The reaction SiCl2(g) + H* → SiHCl2* (insertion in a surface bond) at a surface Si atom on H-covered Si(111) (1.15 nm² cell) was studied in transition-state theory on r2SCAN+rVV10 (remark: not checked against measurements), where its log10 of the rate constant in s⁻¹ from the adsorbed state at 800 °C equals 10.3 and its log10 of the rate constant in s⁻¹ from the adsorbed state at 1000 °C equals 10.6.